DFT results

In₄GaAsSb₄ (R3m), pressurized to 6 GPa
functional: HSE06 hybrid DFT
remark: doubtful
computed energy band gap: 0.2 eV

Au₃In (Pmm2)
functional: DFT-LDA
DOS near EF (about ±0.2 eV): 0.285 states/eV per atom
average electron speed at the Fermi level: 11.46 10⁵ m/s

AlVO₄ (F4̄3m)
functional: LDA+U
volume per atom: 21 A^3/atom

Ca₂NBr (R3m)
functional: DFT (PBEsol)
elastic modulus C33: 118.4 GPa
elastic modulus C44: 22.09 GPa
Hill-averaged Poisson ratio: 0.259
aggregate compressional wave velocity VP: 5.356 km/s
transverse acoustic velocity vT in polycrystalline form: 3.053 km/s
Debye temperature from elastic constants: 372.4 K

Li₂SrSnTe₂Se₂ (Fmm2)
functional: r2SCAN meta-GGA
volume per atom: 29 A^3/atom

ordered Al₀.₇₅Ga₀.₂₅O (P1), -1.2% [001] uniaxial strain
functional: evGW@r2SCAN
computed minimum direct band gap: 5.217 eV

InPS₄ (I4̄), +1% [001] uniaxial strain
functional: r2SCAN meta-GGA
lattice parameter along the a axis: 5.714 angstrom
lattice parameter c: 9.136 angstrom
crystal density: 3.050 g/cc
mean NN distance: 2.120 angstrom
shortest In–neighbor distance in the first coordination shell: 2.499 angstrom
longest In bond length in the first coordination shell: 2.499 angstrom
experimental value: unstrained InPS4 (tetragonal, I-4): a = 5.6 Å, density 3.16 g/cm³

BaAg2SiSe4 (I222)
functional: DFT (PBEsol)
bulk modulus: 41 GPa

KCaBN₂ (I4̄m2)
functional: DFT (PBEsol)
εs: 14

Cr2Co (Fd-3m)
functional: r2SCAN+rVV10
volume per atom: 11 A^3/atom

ZrAgGe₂ (P4/nmm)
functional: HSE06 hybrid DFT
ΔHf: -0.4 eV atom⁻¹

Ti₂Sn (P6₃/mmc), +3% biaxial strain in (0001), no Poisson relaxation
functional: HSE06 hybrid DFT
lowest optical phonon frequency at Γ (imaginary shown as negative): -77.01 cm⁻¹